DFT results

SrBiNO5 (#1), Sb_Bi, 1 in 4; DFT (r2SCAN); substitution energy E_sub -0.41 eV
argutite (germania), Be_Ge, 1 in 8; hybrid DFT (HSE06) (remark: doubtful: it includes the strain energy of another functional's geometry); substitution energy E_sub 4.42 eV
SnGe5SeTe5 (#6), Cu_Sn, 1 in 4; hybrid DFT (HSE06) (remark: doubtful: it includes the strain energy of another functional's geometry); substitution energy E_sub 0.33 eV
Pb4SSe2Te (#65), As_Se, 1 in 8; SevenNet-0 (machine-learned potential); substitution energy E_sub 1.25 eV
Sr2CaPd3Sb4 (#21), Li_Pd (8-fold site), 1 in 9; r2SCAN-L (remark: doubtful: it includes the strain energy of another functional's geometry); substitution energy E_sub -0.32 eV
VIr3 (Pm-3m), W substituting for V, 1 in 8; r2SCAN+SOC; substitution energy E_sub 0.85 eV
HfNbCS (P-6m2), Ti substituting for Nb, 1 in 8; hybrid DFT (HSE06); substitution energy E_sub -0.87 eV
magnesia, Re_Mg, 1 in 27; BEEF-vdW (remark: doubtful: it includes the strain energy of another functional's geometry); substitution energy E_sub 8.00 eV
LaZr4Se8 (R-3m), Te substituting for Se (3-fold site), 1 in 16; SevenNet-0 (machine-learned potential); substitution energy E_sub 0.65 eV
enargite-type copper thiophosphate, Se_S (site 1 of 3), 1 in 16; r2SCAN+D3(BJ)-ATM; substitution energy E_sub 0.57 eV
Ga2S2Te (#109), As_Ga, 1 in 12; DFT-PBEsol; substitution energy E_sub 2.32 eV
lanthanum fluoride sulfide (#187), O_F, 1 in 18; DFT (r2SCAN); substitution energy E_sub 2.96 eV
WP2 (C2/m), N substituting for P (6-fold site), 1 in 24; DFT (r2SCAN); substitution energy E_sub 1.74 eV
InSn2Sb3 (#139), Te_Sb (next to 1 In and 5 Sn), 1 in 15; DFT (r2SCAN); substitution energy E_sub -0.57 eV
Ba2Se3 (I41md), Cl substituting for Se (5-fold site), 1 in 18; MACE-MPA-0 (machine-learned potential); substitution energy E_sub -1.84 eV
cesium hexafluoroplatinate(IV) (#225), Cu_Pt, 1 in 4; PET-OMat-S+D3(BJ) (machine-learned potential); substitution energy E_sub 1.22 eV
LaScAl2 (#225), Y_Sc, 1 in 8; DFT (r2SCAN); substitution energy E_sub -0.06 eV
SrZn2Al6 (P4/mmm), Ba substituting for Sr, 1 in 4; hybrid DFT (HSE06) (remark: doubtful: it includes the strain energy of another functional's geometry); substitution energy E_sub 0.25 eV
CaTi2O4-type magnesium aluminum oxide, Ge_Mg, 1 in 6; TPSS (remark: doubtful: it includes the strain energy of another functional's geometry); substitution energy E_sub 5.01 eV
Sr2Cu4ZnSi3 (#21), As_Si (4-fold site), 1 in 9; hybrid DFT (HSE06) (remark: doubtful: it includes the strain energy of another functional's geometry); substitution energy E_sub -0.75 eV
Ti2V2GeSi (P4mm), Zr substituting for V, 1 in 8; PET-OMat-S (machine-learned potential); substitution energy E_sub 0.83 eV
Zr2AuAg (I4/mmm), Cd substituting for Au, 1 in 8; SG4; substitution energy E_sub 0.84 eV
LaPd2Ga (#166), In_Ga, 1 in 8; BEEF-vdW (remark: doubtful: it includes the strain energy of another functional's geometry); substitution energy E_sub 0.31 eV
lithium niobate-type magnesium metatitanate, Ge_Mg, 1 in 8; r2SCAN+D3(BJ)-ATM; substitution energy E_sub 5.37 eV